DFT results

SmPS₄ (space group I4₁/acd, #142)
functional: r2SCAN
nearest neighbours (P–S): 2.04 Å
nearest neighbours (Sm–S): 2.87 Å

CaCd2Cl6 (space group R3)
functional: r2SCAN+rVV10
nearest neighbours (Cd–Cl): 2.60 Å
nearest neighbours (Ca–Cl): 2.70 Å

Ba₂Cu₅Zn₅ (space group Pmmm, #47)
functional: r2SCAN
nearest neighbours (Cu–Cu): 2.54 Å
nearest neighbours (Cu–Zn): 2.57 Å
nearest neighbours (Ba–Cu): 3.21 Å

C8H10N4O2 (space group P-1)
functional: r2SCAN+rVV10
nearest neighbours (C–H): 1.08 Å
nearest neighbours (O–N): 1.23 Å
nearest neighbours (N–N): 1.29 Å
nearest neighbours (C–N): 1.39 Å

Pd13Ga2 (space group P-1)
functional: r2SCAN
nearest neighbours (Pd–Ga): 2.57 Å
nearest neighbours (Pd–Pd): 2.68 Å

CrFe₃Rh₁₂ (space group P4/mmm, #123)
functional: r2SCAN
nearest neighbours (Fe–Rh): 2.65 Å
nearest neighbours (Cr–Rh): 2.67 Å
nearest neighbours (Rh–Rh): 2.67 Å

TlMo₆O₁₇ (space group P3̄m1, #164)
functional: r2SCAN+U
nearest neighbours (Mo–O): 1.73 Å
nearest neighbours (Tl–O): 2.97 Å

BaZnSnS₄ (space group Fdd2, #43)
functional: r2SCAN+rVV10
nearest neighbours (Zn–S): 2.28 Å
nearest neighbours (Sn–S): 2.37 Å
nearest neighbours (Ba–S): 3.23 Å

Cu₃Ag₃Zn₂ (space group Amm2, #38)
functional: r2SCAN
nearest neighbours (Cu–Zn): 2.59 Å
nearest neighbours (Ag–Zn): 2.64 Å
nearest neighbours (Cu–Ag): 2.66 Å

Sc₄Rh₂Au (space group R3̄m, #166)
functional: r2SCAN
nearest neighbours (Sc–Rh): 2.73 Å
nearest neighbours (Sc–Au): 2.85 Å

Na₄BeH₆ (space group Cc, #9)
functional: r2SCAN
nearest neighbours (Be–H): 1.45 Å
nearest neighbours (Na–H): 2.15 Å

Ir₂InGa₂ (space group I4/mmm, #139)
functional: r2SCAN
nearest neighbours (Ir–Ga): 2.54 Å
nearest neighbours (Ir–In): 2.91 Å

YNi₂Al₁₀ (space group Cmcm, #63)
functional: r2SCAN
nearest neighbours (Ni–Al): 2.52 Å
nearest neighbours (Al–Al): 2.60 Å
nearest neighbours (Y–Al): 3.12 Å

Sc₆ZrIn₅ (space group Immm, #71)
functional: r2SCAN
nearest neighbours (Sc–In): 3.05 Å
nearest neighbours (Sc–Zr): 3.17 Å

NaLiHfCl6 (space group P-31c)
functional: r2SCAN+rVV10
nearest neighbours (Hf–Cl): 2.45 Å
nearest neighbours (Li–Cl): 2.53 Å
nearest neighbours (Na–Cl): 2.78 Å

NiRhCuAl (space group F4̄3m, #216)
functional: r2SCAN
nearest neighbours (Ni–Al): 2.51 Å
nearest neighbours (Ni–Cu): 2.51 Å
nearest neighbours (Rh–Cu): 2.51 Å

L12 Ni₃Sn (space group Pm3̄m, #221)
functional: r2SCAN
nearest neighbours (Ni–Ni): 2.61 Å
nearest neighbours (Ni–Sn): 2.61 Å

Zr5AgSb3 (space group P63/mcm)
functional: r2SCAN
nearest neighbours (Zr–Ag): 2.84 Å
nearest neighbours (Zr–Zr): 2.94 Å
nearest neighbours (Zr–Sb): 2.97 Å

Li₃AmS₃ (space group R3̄, #148)
functional: r2SCAN
nearest neighbours (Li–S): 2.44 Å
nearest neighbours (Am–S): 2.79 Å

ScAg3Zn4 (space group P4/mmm)
functional: r2SCAN
nearest neighbours (Ag–Zn): 2.71 Å
nearest neighbours (Sc–Zn): 2.81 Å

TiAgAuIn (space group I-4m2)
functional: r2SCAN
nearest neighbours (Ag–In): 2.87 Å
nearest neighbours (Ti–Ag): 2.87 Å
nearest neighbours (Ti–Au): 2.87 Å

Rb₃OI (space group P6₃/mmc, #194)
functional: r2SCAN+rVV10
nearest neighbours (Rb–O): 2.68 Å
nearest neighbours (Rb–I): 3.90 Å

Sc₉ZrIn₂ (space group P4/mmm, #123)
functional: r2SCAN
nearest neighbours (Sc–Sc): 3.17 Å
nearest neighbours (Sc–In): 3.20 Å
nearest neighbours (Sc–Zr): 3.22 Å

Y₃InSe₂ (space group Immm, #71)
functional: r2SCAN+rVV10
nearest neighbours (Y–Se): 2.88 Å
nearest neighbours (Y–In): 2.96 Å